Task: estimate the r²SCAN+rVV10 result for one In atom on free-standing pristine monolayer h-BN, at 2% biaxial tension (at the transition state for passing through).
Answer: out-of-plane distance from the center plane of the sheet 0.70 Å, In Bader charge 1.15 e, Hirshfeld magnetic moment of In 0.09 Bohr magnetons, total magnetisation 1 Bohr magnetons, closest In–N distance 2.06 Å and closest In–B distance 2.13 Å

Q: What does RPBE on r²SCAN geometries give for indium diffusion by exchange with a vacancy in TaN (P-6m2, #187) (substituting for N, as a complex with a vacant N site) (remark: not checked against measurements; may not be converged with the cell's size; a structure wasn't relaxed in its final electronic state)?
A: The binding energy of the solute–vacancy pair (positive values mean binding) is 0.90 eV.

Task: estimate the r2SCAN result for the Cl-O pair (both atoms off-center substitutionals on Ir sites) in Ir (Fm-3m, #225) (supercell size: 108 sites) (remark: this method missed its lab check on indium's pairs in Cu and Ag; may include binding to the vacancies beside the guests; the two sharing one site, which wasn't tried, may be lower; the interaction reaches far, so further shells and periodic images may matter).
Answer: binding energy Eb in the most energetically favorable arrangement identified (positive values indicate attraction) 1.935 eV

Q: What does r2SCAN give for an O atom (bonded to 1 In, 1 Ga and 1 Zn; 3.28 Å from the defect) at an O vacancy (charge +2; the missing O was bonded to 1 In and 2 Ga; nearest metals Ga at 2.6 Å, In at 2.6 Å, Ga at 2.8 Å, Ga at 3.0 Å and Ga at 3.2 Å) in amorphous In-Ga-Zn oxide (In:Ga:Zn = 1:4:1) (remark: not checked against measurements; a learned potential made the glass; without the cell's charged background, about 0.2 eV higher per unit of positive charge; with the core hole its sign may differ)?
A: The initial-state O 1s core-level shift (CLS) from the mean O binding energy in the defect-free film is -0.36 eV and the initial-state contribution to the O 1s binding energy shift, referenced to the same atom with no defect present is 0.26 eV.

Task: estimate the harmonic transition-state theory on optB88-vdW//rev-vdW-DF2 result for the reaction Hf(NH)Cl2* → Hf(NH)Cl* + Cl* on Hf/N-terminated HfN(100) (remark: the same calculation in rev-vdW-DF2 missed its lab check on barriers).
Answer: log10 k_fwd (s⁻¹) at 200 °C 8.0, log10 k_fwd (s⁻¹) at 300 °C 8.8, log10 k_fwd (s⁻¹) at 400 °C 9.4 and log10 of the reverse rate coefficient in s⁻¹ per surface site at 300 °C, for unit coverages of the reacting species 7.4

Q: What does optB86b-vdW give for a parallel bilayer of GaSe-type AlS on HfS2 in AbC CaaC stacking (atomic planes listed from the bottom, A/B/C for anions, layers strained to share one in-plane unit cell) (remark: not checked against measurements)?
A: The energy relative to AbC AbbA stacking is 68.44 meV per unit cell, the vertical separation between the closest atomic planes of neighboring layers is 3.595 Å and the electrostatic potential offset between vacuum plateaus (top minus bottom) is 128.4 mV.

Task: estimate the ωB97M-V//ωB97X-D3(BJ) result for the reactant complex of the gas-phase abstraction Cu(P(CH3)3)(acac) + H → Cu(P(CH2)(CH3)2)(acac) + H2 (doublet; acac: acetylacetonate) (remark: not checked against measurements).
Answer: relative enthalpy ΔH at 298 K (isolated reactants taken as zero) -96.4 kJ mol⁻¹

Task: estimate the r²SCAN+rVV10 result for the reaction B-O + HCl → B-Cl + H-O of one molecule with one B-O bond in BSG (Si30B8O72, B:Si = 4:15) (single site picked for low TS energy, d(B–O) = 1.36 Å, attacked B coordination 3 O, leaving O coordination 1 B + 1 Si, ∠B–O–Si = 138°) (remark: barely checked against measurements; the glass is a bond-switching model; probably about 0.2 eV too low, to judge by coupled cluster on molecules; the attacked bond doesn't fully break).
Answer: transition-state energy relative to the gas-phase molecule and pristine glass 0.51 eV and barrier height from the molecule's lowest-energy configuration adjacent to the bond 0.94 eV

Task: estimate the binary-encounter-Bethe (BEB) theory on Hartree-Fock orbitals with an ωB97M-V threshold result for gaseous SiH2(OEt) (name: ethoxodihydridosilicon) (remark: this method missed its lab check).
Answer: maximum total ionisation cross section by electron impact 10.5 Å²

Q: What does r²SCAN on HSE06 geometries give for a scandium–silicon defect pair (Sc_Hf–Si_Hf) in monoclinic HfO2 (P21/c, #14) (charge -2, spin 1/2, about C1 symmetry, nucleus: O with 3 Hf at 2.06 to 2.15 Å, 2.78 Å from the atom with the most spin) (remark: in a test radical the isotropic part was over 25% off the all-electron value)?
A: The isotropic part of the ¹⁷O hyperfine tensor is -30.7 MHz and the axial component of the ¹⁷O hyperfine tensor, (A∥ − A_iso)/2 is -2.78 MHz.

Task: estimate the HSE06 result for a Si dangling bond (backed by three Si, a centre of the Pb family) with B in place of the Si near the interface of Si4O5N2/Si(001) (distance from interface 1 into the Si: 0.9 Å) (remark: one site in one model).
Answer: spin-only total magnetic moment of the supercell, charge state -1 1 Bohr magnetons, nearest-neighbor distance of the B atom, to Si, charge state -1 2.009 Å, q_IAO(B), charge state -1 -0.79 e and largest Hirshfeld atomic magnetic moment, on B, in charge state -1 0.46 Bohr magnetons

Q: What does r²SCAN+rVV10//rev-vdW-DF2 give for pentane-2,4-dionate on the Rh(100) surface (1.82 nm² cell, acac: acetylacetonate) (remark: not checked against measurements)?
A: The adlayer formation energy per adsorbate at 3.9 nm⁻², from CH4(g), H2O(g) and H2(g) is 4.93 eV, the adlayer formation energy per adsorbate at 4.4 nm⁻², from CH4(g), H2O(g) and H2(g) is 5.27 eV and the adlayer formation energy per adsorbate at 5.0 nm⁻², from CH4(g), H2O(g) and H2(g) is 5.48 eV.

Q: What does RPBE give for Cr diffusion in bulk hcp Ru (remark: the same calculation in r2SCAN missed its lab check)?
A: The E(substitutional Cr) − E(most stable Cr state there) is 0.00 eV and the E(Cr_Ru + V_Ru pair) − E(most stable Cr state there) is 2.68 eV.

Q: What does r2SCAN give for bismuth diffusion by exchange with a vacancy in Ti (P63/mmc, #194) (substituting for Ti, as a complex with a vacant Ti site)?
A: The magnetic moment of Bi at the transition state is 0.01 Bohr magnetons, the transition-state relaxation volume is -0.1 Å³ and the nearest bismuth-titanium distance at the transition state is 2.88 Å.

Task: estimate the r²SCAN+rVV10 result for a single B adatom on clean GaN(10-10).
Answer: minimum adatom–N distance at the TS of the lowest-barrier hop 1.46 Å, elevation above the unadsorbed surface's outermost atom at the activated state of the easiest hop 0.62 Å, net atomic charge from Bader analysis at the saddle of the easiest hop 1.59 e and magnitude of the adatom's Hirshfeld spin moment at the transition state of the lowest-barrier hop 0.21 Bohr magnetons

Q: What does r²SCAN with HSE06 band edges give for nickel at an interstitial site (Ni_i) in rhombohedral BaTiO3 (remark: a lower state may be missing; less sure for a partly filled d or f shell; the host's gap is unsure)?
A: The ε(4+/3+) − Ev is 0.53 eV, the Ec − ε(4+/3+) is 3.43 eV, the ε(3+/2+) − Ev is 1.01 eV, the Ec − ε(3+/2+) is 2.95 eV, the ε(2+/+) − Ev is 2.84 eV and the Ec − ε(2+/+) is 1.12 eV.

Q: What does r2SCAN give for O at an interstitial site near the interface between (001)-oriented bixbyite In2O3 and an amorphous Al2O3 overlayer (inside the amorphous Al2O3 film, 5.0 Å off interface 1, 0 state bonded to 2 aluminum and 1 oxygen, -2 state bonded to 3 aluminum) (remark: one site in one model; shallow levels aren't counted; its depth differs with its charge)?
A: The charge state of lowest formation energy with EF at the VBM of In2O3 in the bixbyite structure is 0.00 e and the most stable charge state for EF at the bixbyite In2O3 CBM is -2 e.

Q: What does PBEsol give for the band of the antisymmetric deformation of CH3 bonded to N (4 modes per cell) at the reacting site after the step SiMe3(NMe2) → SiMe3* + NMe2* on clean low-quartz SiO2(0001) terminated by siloxane bridges (in-plane cell area of 1.4 nm²) (remark: not checked against measurements; the product may have lower forms)?
A: The infrared band strength per cell for out-of-plane polarisation is 13 km/mol.

Q: What does HSE06 on r²SCAN+rVV10 geometries give for a bilayer of BiTeCl (Te-Bi-Cl from the bottom) on BiTeCl (Cl-Bi-Te from the bottom) in AcB AcB stacking (stacking order: bottom → top, anions: uppercase) (remark: not checked against measurements)?
A: The computed band gap is 1.8 eV.

Task: estimate the r²SCAN+rVV10 result for SiF4 adsorbed on bare β-Si3N4(0001) (coverage 0.67 per nm², intact) (remark: partly dissociated, with a bond stretched by over 18%; the surface is metastable, as it has a lower form; at best metastable, as a reacted form is lower in r2SCAN+rVV10).
Answer: closest bonding distance of adsorbate Si to surface N 1.82 Å, closest bonding distance of adsorbate F to surface Si 1.74 Å and largest Δr(Si–F) upon adsorption 0.312 Å

Task: estimate the r²SCAN+rVV10 result for a Bi monomer on Pt(111) (unreacted on the surface) (remark: this method missed its lab check; the program warned about an electronic state).
Answer: adsorption energy relative to the isolated gas-phase atom (positive = exothermic) 4.62 eV

Q: What does HISS give for molybdenum at the gallium position (Mo_Ga) in beta-Ga2O3 (gallium site having 6 oxygen neighbours, mean distance 2.00 Å, excess of spin-up over spin-down worth 1 μB at charge +2 and 2 μB at charge +1) (remark: the carrier changes its orbital on the way; such barriers missed their lab check, and real ones can be far lower)?
A: The Marcus activation energy for electron capture by the defect in charge state +2 is 0.80 eV.

Q: What does HSE06 give for Co on Al's site in rhombohedral LaAlO3 (R-3c) (net spin 3 μB at charge -1 and 2 μB at charge -2) (remark: such energies were too low in their lab check)?
A: The vertical photoionisation energy for electron release from charge state -2 is 1.26 eV and the vertical PL energy, valence band hole captured by the defect at q = -2 is 4.20 eV.

Task: estimate the r2SCAN result for a Ga atom (neighbours O at 1.83, 1.84 and 1.89 Å; H at 1.55 Å; nearest metal Ga at 2.88 Å; 1.55 Å from the defect) at interstitial H (charge -1; as H on metal; nearest metals Ga at 1.5 Å, Ga at 2.5 Å, Ga at 2.8 Å, Ga at 3.0 Å and Ga at 3.1 Å) in gallium zinc oxide (amorphous, 2 Ga per 1 Zn) (remark: such values missed their lab check; a learned potential made the glass; usually not the lowest form at this charge; the sign means little, as η is near 1).
Answer: ⁷¹Ga quadrupole coupling constant (C_Q) -15.5 MHz and quadrupolar asymmetry 0.99

Task: estimate the HSE06 on r²SCAN geometries result for an O atom (bonded to 2 Ga and 2 Zn; to 1 Ga and 2 Zn without the defect; 1.78 Å from the defect) at an O vacancy (charge +2; the missing O was bonded to 1 In, 2 Ga and 1 Zn; nearest metals In at 2.0 Å, Ga at 2.0 Å, Zn at 2.2 Å, Ga at 2.4 Å and Ga at 3.4 Å) in a-InGaZnO (In:Ga:Zn = 2:3:1) (remark: such values missed their lab check; a learned potential made the glass; includes a lasting rearrangement of the glass).
Answer: oxygen-17 quadrupolar coupling C_Q -3.17 MHz

Q: What does DD-r²SCAN give for N on C's site next to a vacancy of C in 4H-SiC (P63mc) (on the hexagonal site of C and the quasi-cubic site of C, net spin 0 μB at charge +1 and 1 μB at charge 0, in a metastable form at charge 0) (remark: a lower electronic state was found; such values missed their lab check)?
A: The Franck–Condon relaxation energy in charge state +1 after a vertical transition from charge state 0 is 0.73 eV, the HR factor, q = +1, starting at the q = 0 geometry is 20, the energy of the effective phonon mode at charge +1, 1D configuration coordinate for the +1/0 transition is 33 meV, the Franck–Condon relaxation energy in charge state 0 after a vertical transition from charge state +1 is 0.61 eV, the HR factor, q = 0, starting at the q = +1 geometry is 18 and the energy of the effective phonon mode at charge 0, 1D configuration coordinate for the +1/0 transition is 30 meV.

Q: What does r²SCAN+rVV10 give for the reaction O(surface) + Br2(g) → 2 Br(surface) + 1/2 O2(g) on La2O3(0001) (hexagonal), starting from the bare surface, with 3.3 O per square nanometre exchanged for 2 Br apiece (surface area of 1.20 nm² per cell) (remark: not checked against measurements; a rebuilt layer, which a real surface needn't reach)?
A: The mean energy change of the reaction on going from zero to this coverage is -1.62 eV.

Q: What does HSE06 give for a titanium–vacancy defect pair (Ti_Zr–V_O) in monoclinic ZrO2 (charge 0, spin 1, on the O site with 3 Zr at a mean 2.09 Å, about C1 symmetry, nucleus: Zr with 6 O at 2.04 to 2.16 Å, 4.14 Å from the atom with the most spin)?
A: The net unpaired spin inside the atomic Voronoi polyhedron is 0.153 electrons, the PAW-sphere s spin population of the atom is 0.012 electrons, the atomic p spin population ρp (PAW sphere) is 0.004 electrons, the integrated d spin density inside the atomic PAW sphere is 0.048 electrons and the atomic f spin population ρf (PAW sphere) is 0.001 electrons.

Task: estimate the PBEsol on rescaled r²SCAN geometries result for a freestanding 1.07-nm-thick (100)-oriented thin film of Cu (Fm-3m, #225) (6 layers of atoms, upper face decorated with ordered nitrogen adatoms at an areal density of 7.8 nm⁻²).
Answer: DOS(EF) normalised by the number of atoms in the conductor 0.269 states/(eV atom)

Q: What does DD-PBE0 on HSE06 geometries give for a tungsten–vacancy defect pair (W_Hf–V_Zr) in ordered Hf0.5Zr0.5O2 (Pc, #7) (polar orthorhombic phase, Hf and Zr in alternate (001) planes, charge -3, spin 1/2, about C1 symmetry, nucleus: Zr with 7 O at 2.03 to 2.26 Å, 3.75 Å from the atom with the most spin) (remark: not checked against measurements; the sign means little, as η is near 1)?
A: The ⁹¹Zr quadrupole coupling constant CQ is 32.5 MHz.

Task: estimate the LDA result for oxygen-doped wurtzite Al0.75Sc0.25N (6.25% of the anion sites) with 2.08% compensating cation vacancies (biaxially strained (0%) (0001) film, single Al35Sc12N45O3 SQS, coherent polarization reversal through the layered hexagonal phase).
Answer: ferroelectric polarization Ps along c, half of the total reversal 2P_s 112.7 μC/cm²

Q: What does PBEsol on rescaled r²SCAN geometries give for a freestanding 0.71-nm-thick (111)-oriented thin film of Au (Fm-3m, #225) (3 layers of atoms, upper face decorated with ordered hydrogen adatoms at an areal density of 6.8 nm⁻²) (remark: not checked against measurements)?
A: The E_ads per H atom (vs. ½ H2, negative = exothermic, ZPE excluded) is -0.03 eV.